Computed values

Formula & Space group & System & Functional & Combined contribution of all oxygen atoms to the net spin magnetisation [electrons] & Combined contribution of all silicon atoms to the net spin magnetisation [electrons] & Combined contribution of all zirconium atoms to the net spin magnetisation [electrons] \\
\hline
quartz (silica) & P3_221, No. 154 & zirconium–zirconium complex (Zr_Si–Zr_Si), +1 charge state, S = 1/2, symmetry close to C1 & DD-PBE0 on HSE06 geometries & 1.02 & 0.00 & -0.02 \\